[HSE06 (partly with r²SCAN force constants) + T-matrix and Boltzmann transport] c-BAs, N_i defect, defect charge +1, concentration 1e20 cm⁻³, carrier-phonon scattering not included (remark: the same calculation in r2SCAN missed its lab check on dopants that give free carriers; from a small supercell, whose images affect the defect strongly; rough, as an atom is too loosely held to be harmonic): average phonon-defect scattering rate at 1.5 THz = 0.71 ns⁻¹, average phonon-defect scattering rate at 2 THz = 2.9 ns⁻¹, average phonon-defect scattering rate at 3 THz = 94 ns⁻¹, average phonon-defect scattering rate at 4 THz = 100 ns⁻¹, average phonon-defect scattering rate at 6 THz = 54 ns⁻¹, average phonon-defect scattering rate at 8 THz = 50 ns⁻¹
[r²SCAN + T-matrix and Boltzmann transport] diamond-cubic Ge (Fd-3m), S on Ge's site, neutral, 1e20 defects/cm³ (remark: this method missed its lab check; rough, as its electronic state depends on the k-points; sensitive to a small gap between the defect's levels): average phonon-defect scattering rate at 0.5 THz = 0.19 ns⁻¹, average phonon-defect scattering rate at 1 THz = 4.0 ns⁻¹, average phonon-defect scattering rate at 1.5 THz = 35 ns⁻¹, average phonon-defect scattering rate at 2 THz = 80 ns⁻¹, average phonon-defect scattering rate at 3 THz = 36 ns⁻¹, average phonon-defect scattering rate at 4 THz = 26 ns⁻¹
[HSE06 (partly with r²SCAN force constants) + T-matrix and Boltzmann transport] rutile GeO2 (P42/mnm), F on O's site, charge +1, no free-carrier scattering, 1e20 defects/cm³ (remark: the same calculation in r2SCAN missed its lab check on dopants that give free carriers; the defect's scattering is probably a little low): average phonon-defect scattering rate at 1.5 THz = 0.10 ns⁻¹, average phonon-defect scattering rate at 2 THz = 0.36 ns⁻¹, average phonon-defect scattering rate at 3 THz = 2.4 ns⁻¹, average phonon-defect scattering rate at 4 THz = 11 ns⁻¹, average phonon-defect scattering rate at 6 THz = 24 ns⁻¹, average phonon-defect scattering rate at 8 THz = 47 ns⁻¹
[HSE06 (partly with r²SCAN force constants) + T-matrix and Boltzmann transport] α-Al2O3 (R-3c, No. 167), Hf_Al defect, defect charge +1, concentration 1e20 cm⁻³, carrier-phonon scattering not included (remark: the same calculation in r2SCAN missed its lab check on dopants that give free carriers; the defect's scattering is probably a little low): average phonon-defect scattering rate at 2 THz = 5.1 ns⁻¹, average phonon-defect scattering rate at 3 THz = 130 ns⁻¹, average phonon-defect scattering rate at 4 THz = 430 ns⁻¹, average phonon-defect scattering rate at 6 THz = 93 ns⁻¹, average phonon-defect scattering rate at 8 THz = 100 ns⁻¹, average phonon-defect scattering rate at 12 THz = 140 ns⁻¹
[r²SCAN + T-matrix and Boltzmann transport] 2H-AlN, Mn_i defect, defect charge +1, concentration 1e20 cm⁻³, carrier-phonon scattering not included (remark: this method missed its lab check on dopants that give free carriers; the defect's scattering is probably a little low): average phonon-defect scattering rate at 2 THz = 0.64 ns⁻¹, average phonon-defect scattering rate at 3 THz = 3.4 ns⁻¹, average phonon-defect scattering rate at 4 THz = 11 ns⁻¹, average phonon-defect scattering rate at 6 THz = 53 ns⁻¹, average phonon-defect scattering rate at 8 THz = 99 ns⁻¹, average phonon-defect scattering rate at 12 THz = 120 ns⁻¹
[r²SCAN + T-matrix and Boltzmann transport] diamond cubic Si, Ar_i defect, charge q = 0, n_def = 1×10²⁰ cm⁻³ (remark: this method missed its lab check): average phonon-defect scattering rate at 1 THz = 0.13 ns⁻¹, average phonon-defect scattering rate at 1.5 THz = 0.77 ns⁻¹, average phonon-defect scattering rate at 2 THz = 3.2 ns⁻¹, average phonon-defect scattering rate at 3 THz = 47 ns⁻¹, average phonon-defect scattering rate at 4 THz = 120 ns⁻¹, average phonon-defect scattering rate at 6 THz = 160 ns⁻¹
[HSE06 (partly with r²SCAN force constants) + T-matrix and Boltzmann transport] zinc-blende BP, C_B defect, neutral charge state, 1 unpaired electron, defect concentration 1 × 10²⁰ cm⁻³ (remark: the same calculation in r2SCAN missed its lab check; leaves out scattering by the defect's spin or reorientation; from a small supercell, whose images affect the defect strongly): average phonon-defect scattering rate at 1.5 THz = 0.0092 ns⁻¹, average phonon-defect scattering rate at 2 THz = 0.029 ns⁻¹, average phonon-defect scattering rate at 3 THz = 0.15 ns⁻¹, average phonon-defect scattering rate at 4 THz = 0.47 ns⁻¹, average phonon-defect scattering rate at 6 THz = 2.8 ns⁻¹, average phonon-defect scattering rate at 8 THz = 7.8 ns⁻¹
[r²SCAN + T-matrix and Boltzmann transport] 4H-SiC (P63mc), In on C's site, 4H polytype, hexagonal (h) C site, charge -1, no free-carrier scattering, 1e20 defects/cm³ (remark: this method missed its lab check on dopants that give free carriers; the defect's scattering is probably a little low): average phonon-defect scattering rate at 2 THz = 2.3 ns⁻¹, average phonon-defect scattering rate at 3 THz = 49 ns⁻¹, average phonon-defect scattering rate at 4 THz = 650 ns⁻¹, average phonon-defect scattering rate at 6 THz = 58 ns⁻¹, average phonon-defect scattering rate at 8 THz = 150 ns⁻¹, average phonon-defect scattering rate at 12 THz = 140 ns⁻¹
[HSE06 (partly with r²SCAN force constants) + T-matrix and Boltzmann transport] β-Ga2O3, oxygen monovacancy (V_O), 3-fold O site (2 Ga_oct neighbors), q = 0, n_def = 1e20 cm⁻³ (remark: the same calculation in r2SCAN missed its lab check; a lower structure may have been missed; this charge state may not be the stable one): average phonon-defect scattering rate at 1.5 THz = 120 ns⁻¹, average phonon-defect scattering rate at 2 THz = 20 ns⁻¹, average phonon-defect scattering rate at 3 THz = 19 ns⁻¹, average phonon-defect scattering rate at 4 THz = 47 ns⁻¹, average phonon-defect scattering rate at 6 THz = 54 ns⁻¹
[PBEsol (partly with r²SCAN force constants) + T-matrix and Boltzmann transport] zincite (ZnO), Sn_Zn defect, defect charge +2, concentration 1e20 cm⁻³, carrier-phonon scattering not included (remark: the same calculation in r2SCAN missed its lab check on dopants that give free carriers; the defect's scattering is probably a little low; the change in the bonds probably reaches beyond the atoms calculated; the longest shear waves are probably too slow): average phonon-defect scattering rate at 0.5 THz = 0.056 ns⁻¹, average phonon-defect scattering rate at 1 THz = 0.84 ns⁻¹
[PBEsol (partly with r²SCAN force constants) + T-matrix and Boltzmann transport] zinc-blende AlAs (F-43m), interstitial Mg, charge +2, no free-carrier scattering, 1e20 defects/cm³ (remark: the same calculation in r2SCAN missed its lab check on dopants that give free carriers; the defect's scattering is probably a little low): average phonon-defect scattering rate at 0.5 THz = 0.0096 ns⁻¹, average phonon-defect scattering rate at 1 THz = 0.21 ns⁻¹, average phonon-defect scattering rate at 1.5 THz = 1.6 ns⁻¹, average phonon-defect scattering rate at 2 THz = 13 ns⁻¹, average phonon-defect scattering rate at 3 THz = 89 ns⁻¹, average phonon-defect scattering rate at 4 THz = 130 ns⁻¹
[r²SCAN + T-matrix and Boltzmann transport] cubic InAs (F-43m, No. 216), Cl_As defect, defect charge +2, concentration 1e20 cm⁻³, carrier-phonon scattering not included (remark: this method missed its lab check on dopants that give free carriers; the defect's scattering is probably a little low; the host's gap nearly or wholly closes in this functional): average phonon-defect scattering rate at 0.5 THz = 0.32 ns⁻¹, average phonon-defect scattering rate at 1 THz = 14 ns⁻¹, average phonon-defect scattering rate at 1.5 THz = 52 ns⁻¹, average phonon-defect scattering rate at 2 THz = 43 ns⁻¹
[PBEsol (partly with r²SCAN force constants) + T-matrix and Boltzmann transport] cubic In2O3, F_i defect, defect charge -1, concentration 1e20 cm⁻³, carrier-phonon scattering not included (remark: the same calculation in r2SCAN missed its lab check on dopants that give free carriers; the defect's scattering is probably a little low): average phonon-defect scattering rate at 0.5 THz = 0.032 ns⁻¹, average phonon-defect scattering rate at 1 THz = 0.43 ns⁻¹, average phonon-defect scattering rate at 1.5 THz = 1.8 ns⁻¹, average phonon-defect scattering rate at 2 THz = 5.1 ns⁻¹, average phonon-defect scattering rate at 3 THz = 21 ns⁻¹, average phonon-defect scattering rate at 4 THz = 29 ns⁻¹
[r²SCAN + T-matrix and Boltzmann transport] ZB InP, Ta_In defect, defect conc. 1E20/cm³, zero charge, 2 unpaired e⁻ (remark: this method missed its lab check; leaves out scattering by the defect's spin or reorientation): average phonon-defect scattering rate at 0.5 THz = 0.029 ns⁻¹, average phonon-defect scattering rate at 1 THz = 0.51 ns⁻¹, average phonon-defect scattering rate at 1.5 THz = 3.7 ns⁻¹, average phonon-defect scattering rate at 2 THz = 17 ns⁻¹, average phonon-defect scattering rate at 3 THz = 10 ns⁻¹
[HSE06 (partly with r²SCAN force constants) + T-matrix and Boltzmann transport] zinc-blende Ge0.5Si0.5 (F-43m, No. 216), Mn_Ge defect, ordered structure, neutral charge state, 3 unpaired electrons, defect concentration 1×10²⁰ cm⁻³ (remark: the same calculation in r2SCAN missed its lab check; leaves out scattering by the defect's spin or reorientation; rough, as its electronic state depends on the k-points; the real, disordered material conducts heat much less well): average phonon-defect scattering rate at 0.5 THz = 0.23 ns⁻¹, average phonon-defect scattering rate at 1 THz = 5.7 ns⁻¹, average phonon-defect scattering rate at 1.5 THz = 91 ns⁻¹, average phonon-defect scattering rate at 2 THz = 240 ns⁻¹, average phonon-defect scattering rate at 3 THz = 110 ns⁻¹, average phonon-defect scattering rate at 4 THz = 80 ns⁻¹
[r²SCAN + T-matrix and Boltzmann transport] GaInZnO4 (R3m, No. 160), Fe_Ga defect, ordered structure, neutral charge state, 5 unpaired electrons, defect concentration 1×10²⁰ cm⁻³ (remark: this method missed its lab check; leaves out scattering by the defect's spin or reorientation; the real, disordered material conducts heat much less well): average phonon-defect scattering rate at 0.5 THz = 0.0010 ns⁻¹, average phonon-defect scattering rate at 1 THz = 0.014 ns⁻¹, average phonon-defect scattering rate at 1.5 THz = 0.067 ns⁻¹, average phonon-defect scattering rate at 2 THz = 0.22 ns⁻¹, average phonon-defect scattering rate at 3 THz = 1.8 ns⁻¹, average phonon-defect scattering rate at 4 THz = 1.7 ns⁻¹